Q: What does PBEsol give for Ba₂Bi in #139?
A: The bulk modulus K is 23 GPa.

Task: estimate the r2SCAN result for Sc₄Cr₅WO₂₄ in #35.
Answer: bulk modulus K 20 GPa

Q: What does r2SCAN give for GaTh₂GeTe₂ in #71?
A: The bulk modulus K is 77 GPa.

Task: estimate the r2SCAN result for Sc₃O₄F in #62.
Answer: bulk modulus K 145 GPa

Task: estimate the r²SCAN+rVV10 result for KAlSi₃CS₆ in #160.
Answer: bulk modulus K 74 GPa

Task: estimate the PBEsol result for C15 TaCr₂.
Answer: bulk modulus K 262 GPa

Q: What does r2SCAN give for Mg₃ScN₃ in #194?
A: The bulk modulus K is 140 GPa.

Task: estimate the r²SCAN+rVV10 result for Si₂O₃S in #12.
Answer: bulk modulus K 19 GPa